Q: What does HSE06 hybrid DFT give for TlCdFBr2 (P21/m)?
A: The theoretical E_gap is 4.08 eV.

Q: What does DFT (PBEsol) give for nickel nitride (P-6m2, #187)?
A: The theoretical E_gap is 0.00 eV.
In the lab, Ni3N (P6322) shows a band gap of 0 eV (metallic, no gap).

Q: What does N12-SX give for Cl6 Cs1 Ga1 Sr1 (P312, #149)?
A: The theoretical E_gap is 5.16 eV.

Task: estimate the HSE06 hybrid DFT result for In2Al2NSb3 (P3m1).
Answer: theoretical E_gap 0.00 eV

Q: What does HSE06 hybrid DFT give for Al1 Ga2 In3 P6 (Pmm2, #25)?
A: The theoretical E_gap is 2.08 eV.

Q: What does HSE06 hybrid DFT give for Lu1 O8 V2 Y1 (I-4, #82)?
A: The theoretical E_gap is 4.28 eV.

Task: estimate the GW (G0W0 from HSE06) result for As2 Ga4 Ge1 Se1 (I-42m, #121).
Answer: theoretical E_gap 1.64 eV

Task: estimate the DD-r2SCANH result for K2TlInCl8 (I-4) (at 2 GPa).
Answer: theoretical E_gap 5.71 eV

Task: estimate the PBEsol+DMFT result for Rh1 Zn1 Zr1 (P4/nmm, #129).
Answer: theoretical E_gap 0.00 eV

Task: estimate the DFT (PBEsol) result for H4 Na1 Sc1 (Cmcm, #63).
Answer: theoretical E_gap 1.06 eV

Q: What does HISS+SOC give for lithium orthotellurate (R-3, #148)?
A: The theoretical E_gap is 6.48 eV.

Task: estimate the DFT (PBEsol) result for C6 In3 Lu1 N12 (R3, #146).
Answer: theoretical E_gap 2.45 eV

Task: estimate the LAK result for Au2 Cd1 Sn1 Te4 (I-42m, #121).
Answer: theoretical E_gap 0.00 eV

Q: What does B1WC give for Mg3 Mo1 P4 (Pmn21, #31)?
A: The theoretical E_gap is 1.43 eV.

Task: estimate the r2SCAN meta-GGA result for sodium arsenide (P63/mmc, #194) (at the lattice parameters of Na3Sb).
Answer: theoretical E_gap 0.30 eV

Q: What does HSE06 hybrid DFT give for Cs1 F6 Na1 Se1 (P312, #149)?
A: The theoretical E_gap is 5.80 eV.

Q: What does HSE06 hybrid DFT give for indium tantalate (Cmmm, #65) (shear strain of +3% between the [010] and [100] directions)?
A: The theoretical E_gap is 4.16 eV.

Q: What does evGW0@r2SCAN give for Ag1 Ba1 Br1 I2 (C2, #5)?
A: The theoretical E_gap is 4.83 eV.

Q: What does DD-RSH-CAM give for Bi1 O6 Sb1 Sr2 (R-3, #148)?
A: The theoretical E_gap is 4.12 eV.

Task: estimate the B1WC result for YVO4 (I41/amd).
Answer: theoretical E_gap 4.30 eV
As measured, it has a band gap of 3.8 eV.

Task: estimate the GW (G0W0 from HSE06) result for Ba2GaTaO6 (Fm-3m).
Answer: theoretical E_gap 6.07 eV

Q: What does LAK give for As1 Bi1 Ga1 In1 (P-4m2, #115)?
A: The theoretical E_gap is 0.00 eV.

Task: estimate the HSE06 hybrid DFT result for Ba1 In2 O2 (I41/amd, #141) (at the lattice parameters of BaAu2O2).
Answer: theoretical E_gap 0.00 eV

Task: estimate the r2SCAN meta-GGA result for S2 Te2 W1 Zr1 (P3m1, #156).
Answer: theoretical E_gap 0.00 eV

Task: estimate the r2SCAN meta-GGA result for Ti1 W1 (Imma, #74) (at the lattice parameters of TiV).
Answer: theoretical E_gap 0.00 eV

Task: estimate the HSE06 hybrid DFT result for Y5N (C2/m).
Answer: theoretical E_gap 0.00 eV

Q: What does HISS+SOC give for S1 Sn6 Te5 (P-3m1, #164)?
A: The theoretical E_gap is 0.00 eV.

Q: What does HSE06+D3 give for Al2 Se5 Zn2 (P-3m1, #164)?
A: The theoretical E_gap is 1.26 eV.

Task: estimate the DFT-LDA result for Ge1 Si7 (P-43m, #215).
Answer: theoretical E_gap 0.29 eV

Q: What does optB88-vdW give for Br4 Cl1 Ga2 I1 (P1, #1)?
A: The theoretical E_gap is 1.86 eV.

Task: estimate the HSE06 hybrid DFT result for Al2 Ca1 Mg1 Zn2 (P-3m1, #164) (at the lattice parameters of BaMgZn2Al2).
Answer: theoretical E_gap 0.00 eV

Q: What does HSE06+D3 give for I1 S1 Y1 (Pmmn, #59)?
A: The theoretical E_gap is 3.67 eV.